Simulation summary

Ta2InSe2S2 in Imm2, No. 44 / LDA (remark: doubtful: it includes the strain energy of another functional's geometry) / formation energy: -0.97 eV atom⁻¹
OsFeP2 in Pmc21 / LDA (remark: doubtful: it includes the strain energy of another functional's geometry) / formation energy: -0.56 eV atom⁻¹
In2Ga3AlSb6 in P-4m2 / PBEsol / formation energy: -0.09 eV atom⁻¹
InGa2V3C3Ge3, two-dimensional (2D) nanosheet / MACE-MPA-0 (machine-learned potential) / formation energy: 0.31 eV atom⁻¹
Cu2Ni3Ge2 in R-3m, No. 166 / HSE06 (remark: doubtful: it includes the strain energy of another functional's geometry) / formation energy: -0.19 eV atom⁻¹
Hf6In2N in P-3m1, No. 164 / mBEEF / formation energy: -0.57 eV atom⁻¹
LaYZn4Ga4 in Cmmm, No. 65 / PBEsol / formation energy: -0.48 eV atom⁻¹
TaV3Fe4P4 in Pm, No. 6 / MS1 (remark: doubtful: it includes the strain energy of another functional's geometry) / formation energy: -0.72 eV atom⁻¹
CrAlSe3 in Cmc21, No. 36, two-dimensional (2D) nanosheet, thickness 1 layer / r²SCAN (remark: doubtful: it includes the strain energy of another functional's geometry) / formation energy: -0.92 eV atom⁻¹
ZrPtGa in P-62m, No. 189 / r²SCAN / formation energy: -1.07 eV atom⁻¹
Y4Al2O9 in P21/c, No. 14 / MACE-MPA-0+D3(BJ) (machine-learned potential) / formation energy: -3.62 eV atom⁻¹
Mo3ZrS6Te2 in Imm2, No. 44 / r²SCAN+D3(BJ) / formation energy: -0.96 eV atom⁻¹
NaZrS2 in R-3m, No. 166 / PET-OMat-S (machine-learned potential) / formation energy: -1.52 eV atom⁻¹
In2GeSTe2 in I4mm, No. 107 / r²SCAN+SOC (remark: doubtful: it includes the strain energy of another functional's geometry) / formation energy: -0.27 eV atom⁻¹
Pd3PtP2Te6 in P-3m1, No. 164 / MACE-MPA-0 (machine-learned potential) / formation energy: -0.24 eV atom⁻¹
MgPt2Al in I4/mmm, No. 139 / HSE06 (remark: doubtful: it includes the strain energy of another functional's geometry) / formation energy: -1.09 eV atom⁻¹